Compound, Symmetry, Case, Method, Remark, Result
Ta2GaC MAX phase, P63/mmc, "Li substituting for Ga, 1 in 8", HSE06, -, substitution energy 1.2 eV
LaNiAgSi2(100), No. 129, 4.2 Å thick film, LDA, -, calculated VBM–CBM gap 0.0 eV
Mn2CuAs2O8, P-1, "(001) surface, 12.3 Å film", HSE12, doubtful: it includes the strain energy of another functional's geometry, surface energy 0.4 J m⁻²
La2Zn2AlIn, No. 8, -, WC, -, density of states N(E) averaged over approximately E_F ± 0.4 eV 0.633 states/eV per atom
HfSnS2Te2, No. 8, "neutral Sn vacancy defect (next to 2 S and 4 Te), vs. pure elements, 36 atoms/cell", PET-MAD-S 1.6 (machine-learned potential), -, E_form 1.9 eV
Hg3ZnSe2Te2(11-20), No. 160, 8.8 Å thick film, HSE06, -, CBM depth below vacuum 4.1 eV
Mg7Ga4, P-6m2, "Si substituting for Ga (11-fold site), 1 in 12", r²SCAN+SOC, -, substitution energy 0.3 eV
Ni5Cu4, No. 139, -, PBEsol, -, E_f 0.0 eV/atom
Ta3VN3, No. 42, -, PBEsol+DMFT, -, largest lasting magnetic moment of any d shell in the paramagnetic regime 0.813 Bohr magnetons; max. instantaneous d moment 1.946 Bohr magnetons; quasiparticle mass enhancement 1/Z 1.699
MoRu2Ni, No. 44, -, PBEsol, -, E_f 0.1 eV/atom
V4SiSb2, No. 15, "Ga substituting for Si, 1-in-4 replacement", HSE06, -, substitution energy 1.3 eV
fluorite PaO2(110), -, 7.6 Å thick film, PBEsol, -, work function φ 2.2 eV
Au2In3(0001), No. 194, 19.9 Å thick film, WC, -, work function φ 3.8 eV
Sc2Ag3Ga2, No. 65, -, PBEsol, -, E_f -0.4 eV/atom
Zr7TiCo2Ag6, No. 107, -, MACE-MPA-0 (machine-learned potential), -, mean atomic volume 19 A^3/atom
TaMoCN, P-3m1, "neutral O interstitial, 32-atom cell, from the pure elements", PBEsol, -, E_form 1.2 eV
Co4Pd3Pt2Ni4, No. 8, -, EAM (force field), -, mean atomic volume 13 A^3/atom
Ba2HfSe4, P21/m, "neutral Se vacancy (site 1 of 3), 28-atom cell", ωB97X, doubtful, calculated maximum gap around the Fermi energy 5.394 eV
In5AlAs6, No. 2, "neutral In vacancy defect (site 3 of 3), 36 atoms per supercell", r2SCAN, -, average outward breathing displacement of the defect's nearest neighbours -0.049 angstrom; largest displacement magnitude among host-lattice atoms 1.095 angstrom
Ba3CaFe2O9, P-3m1, -, HSE06, -, calculated maximum gap around the Fermi energy 1.917 eV; calculated E_gap (HOMO-LUMO) 1.917 eV; largest atomic spin magnetic moment 2.736 Bohr magnetons
Ta2Ru3Co3, P-4m2, "Ir substituting for Co (next to 4 Co, 4 Ru and 4 Ta), 1 in 12", PBEsol, -, substitution energy -0.6 eV
SrCa2In2Ge(010), No. 63, 11.7 Å thick film, r2SCAN, -, surface energy 0.4 J m⁻²
ScHf2Pt9, P4/mmm, "W substituting for Hf, 1 in 8", TASK, -, density of states N(E) averaged over approximately E_F ± 0.4 eV 0.273 states/eV per atom
Ti6Sn2O, No. 164, "neutral Ti vacancy defect, 27 atoms per supercell", LDA, -, density of states N(E) averaged over approximately E_F ± 0.4 eV 1.064 states/eV per atom